Simulation summary

r²SCAN run on amorphous InGaZnO4, Zn atom (bonded to 4 O and 1 H; to 4 O without the defect; 2.02 Å from the defect) at interstitial H (charge -1; as H on metal; nearest metals In at 1.8 Å, Zn at 2.0 Å, In at 2.2 Å, In at 2.7 Å and Zn at 2.8 Å) (remark: such values missed their lab check; a learned potential made the glass; usually not the lowest form at this charge) finished: quadrupole coupling C_Q of ⁶⁷Zn = 24.2 MHz, field-gradient asymmetry η = 0.64